{"compound": "hydroxylated monoclinic HfO2(001) surface (7.6 bridging OH/nm²)", "system": "N atom (in C8H26N4Zr; bonded to H, 2 C and Zr; donating an H bond to O; one of 2 alike) of reacted Zr(NMe2)4 (turned into C8H26N4Zr (with H2 from the slab, on O)), adsorbed at an areal density of 0.95/nm²", "method": "r2SCAN ΔSCF on r2SCAN+rVV10 geometries", "remark": "its lab check passed, but had no case like this; other products may be lower", "core-level N 1s binding energy (from the vacuum level of the adsorbate-free surface, calibrated to one measured line) [eV]": 404.53}